Computed values

| Crystal | Symmetry | Theory | Result |
|---|---|---|---|
| Ru3Sc2Y | P4/mmm | DFT-r2SCAN | principal EFG component V_zz at the Y site -3.79 ×10²¹ V/m²; yttrium electric field gradient (EFG) asymmetry parameter 0.00; principal EFG component V_zz at the Sc site 0.56 ×10²¹ V/m²; scandium electric field gradient (EFG) asymmetry parameter 0.00; Sc quadrupolar coupling magnitude 2.96 MHz; highest-frequency Sc NQR line 0.634 MHz |
| BiY4Se3 | Cmmm | r2SCAN+rVV10 | atomic volume 25.5 Å^3/atom |
| ZnSrBaAs2 | Cmc2_1 | r2SCAN+rVV10 | Sr quadrupolar coupling magnitude 26.6 MHz; highest-frequency Sr NQR line 4.43 MHz; principal EFG component V_zz at the Zn site -2.69 ×10²¹ V/m²; zinc electric field gradient (EFG) asymmetry parameter 0.54; Zn quadrupolar coupling magnitude 7.94 MHz; highest-frequency Zn NQR line 2.27 MHz |
| IrMnMoSi | F-43m | DFT-r2SCAN | reflectivity at 450 nm 53 %; reflectivity at 550 nm 57 %; reflectivity at 633 nm 52 %; reflectivity at 650 nm 52 % |
| SnRhSr | P4/nmm | r2SCAN+rVV10 | C11 109 GPa; C12 37.7 GPa; C13 38.7 GPa; C33 72.2 GPa; C44 24.2 GPa; C66 44.8 GPa |
| AuCo4Zr | F-43m | DFT-r2SCAN | atomic volume 13.4 Å^3/atom |
| Mg2La3Ge4 | C2/m | DFT-r2SCAN | bare Drude plasma energy 2.36 eV; unscreened plasma energy (minimum over polarisation directions) 1.61 eV; lowest bulk plasmon energy 13.43 eV; absorptance averaged over the solar spectrum in the opaque limit 50 %; visible light transmission (VLT) through a 10 nm film 22 %; bandwidth of hyperbolic dispersion 0.02 eV |
| Zn4ScCa | F-43m | DFT-r2SCAN | spectral position of the reflectivity minimum 430 nm; R at the reflectance dip 28 % |